Crystal & Symmetry & Case & Theory & Remark & me* [m0] \\
\hline
trigonal Ga4SeS3 & P3m1, no. 156 & +1.5% equibiaxial strain in (0001) & r2SCAN+D3(BJ) & - & 0.20 \\
trigonal HfSiO4 & P-3m1, no. 164 & at a pressure of 2 GPa & DFT (PBE) & - & 0.80 \\
LiAgNb2O6 & R3 & +3.6% biaxial strain in the (0001) plane & DFT (PBE) & doubtful & 2.10 \\
monoclinic InGa2P3 & Cm, no. 8 & uniaxial strain ∥ [100]: +2.25% & DFT (PBE) & - & 0.11 \\